Computed values

cubic Ti-Au-Zn compound TiAuZn2 (No. 225) by PET-OMAD-S (machine-learned potential) => aggregate compressional wave velocity VP 4.300 km s⁻¹, vt (polycrystal) 2.094 km s⁻¹, θD from the mean sound velocity 285.8 K